Computed values

Calculations on a two-dimensional crystal of ordered PtSe1.5Te0.5 in Pm (N = 2 layers) with r2SCAN+D3(BJ)+SOC yield a calculated band gap of 0.16 eV.